Computed values

DFT-HSE06 run on MgRh4Al3 (space group P4/mmm), neutral Rh_{Al} (site 2 of 3), supercell size: 32 atoms, reference: pure elements (remark: doubtful: it includes the strain energy of another functional's geometry) finished: formation enthalpy = 3.79 eV
DFT-r2SCAN run on Sr2FeNiO6 (space group Fm-3m), neutral V_{Fe}, supercell size: 40 atoms, reference: pure elements finished: formation enthalpy = 8.28 eV
DFT-r2SCAN run on La5CoSn (space group P4/mmm), neutral Sn vacancy, 28-atom cell, from the pure elements finished: formation enthalpy = 3.77 eV
DFT-PBEsol run on Ti3TaRu3Co (space group P4mm), neutral Ti vacancy (site 1 of 3), 32-atom cell, from the pure elements finished: formation enthalpy = 3.40 eV
DFT-PBEsol run on TaIr7 (space group Fm-3m), neutral V_{Ta}, iridium-rich, 32 atoms/cell (remark: doubtful) finished: formation enthalpy = 1.12 eV
SevenNet-0 (machine-learned potential) run on Sc3ZrO6 (space group P21/m), neutral Sc vacancy (site 1 of 3), 40-atom cell, from the pure elements finished: formation enthalpy = 1.87 eV
rev-vdW-DF2 run on PdCu4In (space group F-43m), neutral Pd_{In}, supercell size: 24 atoms, reference: pure elements (remark: doubtful: it includes the strain energy of another functional's geometry) finished: formation enthalpy = 0.13 eV
r2SCAN+SOC run on Sc2IrPt (space group Cmmm), neutral V_{Pt}, supercell size: 32 atoms, reference: pure elements (remark: doubtful: it includes the strain energy of another functional's geometry) finished: formation enthalpy = 1.86 eV
DFT-r2SCAN run on Ir2PdSi2 (space group P4/mbm), neutral V_{Pd}, supercell size: 40 atoms, reference: pure elements finished: formation enthalpy = 0.61 eV
r2SCAN+D3(BJ)-ATM run on NbPt6Sn (space group P4/mmm), neutral V_{Pt} (next to 4 Nb and 8 Pt), supercell size: 32 atoms, reference: pure elements finished: formation enthalpy = 1.51 eV
DFT-HSE06 run on SnSi15 (space group P3m1), neutral Si vacancy (site 8 of 15), 64-atom cell, Sn-rich (remark: doubtful: it includes the strain energy of another functional's geometry) finished: formation enthalpy = 3.70 eV
r2SCAN+rVV10 run on Pd3Bi2S2 (space group I213), neutral Pd_{Bi}, supercell size: 28 atoms, reference: pure elements (remark: doubtful: it includes the strain energy of another functional's geometry) finished: formation enthalpy = 1.33 eV